| Crystal | Case | Theory | Remark | Bader atomic charge of the Ru atom taking part in the reaction, at the transition state [e] | Bader atomic charge of the C atom taking part in the reaction, at the transition state [e] | Bader atomic charge of the H atom taking part in the reaction, at the transition state [e] |
|---|---|---|---|---|---|---|
| clean Ru(0001) surface | reaction Hf(NMe2)4 → C8H23HfN4* + H* (by C-H scission; Hf(NMe2)4 = tetrakis(dimethylamido)hafnium) at a full inhibitor layer of (dimethylamino)trimethylsilane (bound by SiMe3(NMe2) → SiC5H14N* + ½ H2; 1.9 per nm²), less one molecule per cell,, 1.57 nm² cell | r2SCAN+rVV10 | an unconfirmed saddle; the inhibitors move aside, over an unknown barrier | 0.05 | 0.23 | -0.04 |